Simulation summary

tetragonal ordered Mg0.5Zn0.5Hf0.5Zr0.5 (P4mm) by r²SCAN → saturation magnetization 0.022 T, spin polarization at EF 17 %
triclinic Li2FeV(P2O7)2 (P1) by r2SCAN+U → saturation magnetization 0.13 T
monoclinic Sr2CePaN4 (P2/m) by r²SCAN → saturation magnetization 0.072 T, spin polarization at EF 69 %
Ni6RuPt5 (Immm) by r²SCAN → saturation magnetization 0.66 T, spin polarization at EF -61 %
cubic CoFeRh4S8 (F-43m) by r²SCAN → saturation magnetization 0.049 T
tetragonal La5Mg4Ga4 (I4/m) by r²SCAN → saturation magnetization 0.076 T, spin polarization at EF 31 %
triclinic Sr6Ca2CuCo7O24 (P1) by r2SCAN+U → saturation magnetization 0.49 T, spin polarization at EF -6 %
lindgrenite (Cu3Mo2O8(OH)2) by r2SCAN+U → saturation magnetization 0.056 T